Crystal & Symmetry & System & Theory & Remark & Result \\
\hline
Cl on O's site in amorphous In-Zn oxide (In:Zn = 2:1) & - & at an O site originally bonded to Zn at 1.96 Å, Zn at 2.04 Å, In at 2.13 Å, In at 2.20 Å & HISS & a learned potential made the glass; not checked against measurements; one site in one model & Fermi level, counted upwards from the conduction band minimum, at which the ion takes two electrons and parts into a neutral O vacancy and a distant ion (charge +1) 0.65 eV \\
lone Sb adatom at a square-microfaceted A step on Zn(0001) & - & - & transition-state theory on RPBE with r2SCAN+rVV10's prefactor & the same calculation in r2SCAN+rVV10 missed its lab check on barriers; only a scale, as the barrier is under 3 kT & single-path rate of terrace migration by hopping at 250 °C 1.1e+11 s⁻¹; single-path rate of terrace migration by hopping at 400 °C 2.1e+11 s⁻¹ \\
monoclinic ZrO$_2$ & P2$_1$/c, No. 14 & pair made of zirconium-site yttrium and oxygen-site nitrogen, charge +3, spin 1/2, on the O site with 3 Zr at a mean 2.09 Å, about C1 symmetry, nucleus: Zr with 6 O at 2.07 to 2.20 Å and 1 N at 2.42 Å, 2.42 Å from the atom with the most spin & DD-PBE0 on HSE06 geometries & the isotropic part is numerically unsure by about 3 MHz; the isotropic part lacks core polarization & ⁹¹Zr isotropic hyperfine coupling constant 6.57 MHz \\
near-interface Mg_Ga in an a-HfO$_2$/a-InGa$_3$Zn$_2$O$_8$ stack & - & d = 0.5 Å from interface 2 into a-InGa$_3$Zn$_2$O$_8$, local coordination 4 × O & HSE06 & one site in one model & integrated spin density in charge state +1 0.00 μB; Mg–O bond length, the shortest bond of the Mg atom, in charge state +1 2.019 Å; intrinsic atomic orbital (IAO) partial charge of Mg in charge state +1 1.66 e \\
OH-covered amorphous HfO$_2$ (6.7 nm⁻²) & - & etch step *Hf + *OH + HF(g) + NH3(g) → *Hf-F + H2O(g) + NH3(g) (HF turning OH into H2O, with NH3 as the proton's relay), lateral cell area of 1.19 nm² & r2SCAN+rVV10 & one patch of a glass that a learned potential made; the saddle covers only a later part of the step & ΔZPE from the path's initial state to the transition state -0.07 eV; ZPE(TS) − ZPE(separated reactants) 0.17 eV \\
CuAu-I ordered InGaAs2 & P-4m2 & Si on In's site next to Zn on Ga's site, In and Ga in alternate (001) planes (the real alloy is mostly random), charge 0, C1 symmetry, local vibrational mode: the highest of 3 & r2SCAN & - & ²⁸Si→³⁰Si isotope shift of the harmonic frequency for the defect's Si atom -10.2 cm^-1 \\
amorphous Si3N4 with 4.3 F and 4.3 NH per nm² & - & O atom (in O2; bonded to O, and to N of the surface) of reacted O2 (split into O (on N) and O (on Si)), coverage 0.86 per nm² & r2SCAN ΔSCF on r2SCAN+rVV10 geometries & not checked against measurements; one small patch, and a learned potential made the glass; the surface is metastable, as it has a lower form; other products may be lower; less sure, as electrons probably drifted into a level that the hole pulls down & O 1s BE shift from O with 2 bonded H neighbors in H$_2$O vapor -1.21 eV; screening contribution to the O 1s binding energy shift with respect to O bound to 2 H atoms in gaseous H$_2$O -3.93 eV \\
4H-SiC & - & silicon-site silver, 4H polytype, charge -2, spin 1/2, on the hexagonal site of Si, about C1 symmetry, nucleus: C with 3 Si at 1.81 to 1.84 Å and 1 Ag at 2.15 Å, with the most spin & r2SCAN on HSE06 geometries & in a test radical the isotropic part was over 25% off the all-electron value & isotropic ¹³C hyperfine coupling constant 52.1 MHz; ¹³C anisotropic hyperfine parameter b (A∥ = a + 2b) 30.1 MHz \\